Computed values

1. cinnabar HgTe(101̄0) surface, t_film = 13.7 Å: WC (remark: doubtful: it includes the strain energy of another functional's geometry) specific surface energy 0.34 J/m2
2. monoclinic SnSSe in Cm, No. 8, Bi-for-Sn substitution (next to 3 S and 3 Se), with 12.5% bismuth: LDA (remark: doubtful) total spin moment per cell 0.466 μ_B, maximum local spin moment 0.083 μ_B
3. rhombohedral BaHgO₂(112̄0) surface in R3̄m, No. 166, t_film = 8.4 Å: MACE-MPA-0+D3(BJ) (machine-learned potential) specific surface energy 0.54 J/m2
4. monoclinic ordered GaP₀.₂₅As₀.₇₅ in Cm, No. 8, Si-for-Ga substitution (site 2 of 4), with 6.25% silicon: PBE cell parameter a 13.40 angstrom, b 4.020 angstrom, c-axis lattice parameter 6.972 angstrom, ⟨d⟩ from the doped site to its 4 NNs 2.416 angstrom, ΔV_atom/V_atom 0.621 %
5. orthorhombic Si₂CGe(100) surface in Pmn2₁, No. 31, t_film = 10.1 Å: revPBE CBM depth below vacuum 4.38 eV
6. scheelite-type NaO4I in I41/a: HSEsol calculated smallest direct gap 3.868 eV
7. trigonal ordered Ta₀.₅Nb₀.₅S₀.₅Se₁.₅ in P3m1, No. 156, Te-for-Se substitution (site 2 of 6), 1 out of 18: vdW-DF-C09 (remark: doubtful: it includes the strain energy of another functional's geometry) substitution energy 0.85 eV
8. cryolite-type Na₃ScCl₆: r²SCAN calculated smallest direct gap 4.493 eV